DFT results

Gd-doped rocksalt Ga0.75Sc0.25N with 2.08% of the cation sites substituted, no applied stress, one SQS realization with cell contents Ga35Sc12GdN48
functional: PBEsol
remark: not checked against measurements
unit-cell edge length a: 4.312 angstrom

rock salt Al0.67Sc0.33N with Hf on 6.25% of the cation sites and compensating vacancies on 2.08% of the cation sites, stress-free, one quasi-random Al28Sc16Hf3N48 cell
functional: r2SCAN+rVV10
remark: not checked against measurements
unit-cell edge length a: 4.255 angstrom

(010)-oriented 180° domain boundary in polar orthorhombic Zr0.929Si0.071O2, space group Pca2_1, tetragonal pattern in antiphase across the wall, in-register polar layers, local Pbca (space group 61) arrangement, 168-site random-alloy model, one configuration only
functional: r2SCAN+rVV10
a_single-domain: 5.295 angstrom
lattice constant b (of a single domain): 5.042 Å
cell length c (monodomain): 5.053 angstrom

wurtzite GaN alloyed with Be and Ti at 12.5% and 12.5% of the cation sites, respectively, no applied stress, one SQS realization with cell contents Ga36Be6Ti6N48
functional: r2SCAN
remark: not checked against measurements
unit-cell edge length a: 3.161 angstrom
c-axis lattice constant: 5.098 angstrom

cubic zinc-blende GaN with 25% of the cations substituted by Mg and 25% by Hf, no applied stress, one SQS realization with cell contents Ga24Mg12Hf12N48
functional: PBEsol
remark: not checked against measurements
unit-cell edge length a: 4.658 angstrom

La,W-codoped polar orthorhombic HfO2 (Pca2₁) with 12.5% La and 6.25% W on the cation sites, no applied stress, one SQS realization with cell contents Hf26La4W2O64
functional: r2SCAN+rVV10
remark: not checked against measurements
unit-cell edge length a: 5.321 angstrom
lattice parameter b: 5.103 angstrom
c-axis lattice constant: 5.122 angstrom

cubic zinc-blende GaN with 25% of the cations substituted by Ca and 25% by Ti, no applied stress, one SQS realization with cell contents Ga24Ca12Ti12N48
functional: PBEsol
remark: not checked against measurements
unit-cell edge length a: 4.694 angstrom

Ruddlesden-Popper Sr3Ti2O7 with 1 Sr replaced by Ca per 2 formula units, stress-free, space group P1, the ideal Ruddlesden-Popper cell's axes a ≤ b
functional: LDA
remark: not checked against measurements
unit-cell edge length a: 3.845 angstrom
b: 3.847 angstrom
c lattice parameter: 19.832 angstrom
V/Z: 146.67 Å3
mean metal–anion–metal bridging angle between octahedra: 172.2 deg
greatest deviation of any interaxial angle from 90°: 0.2 deg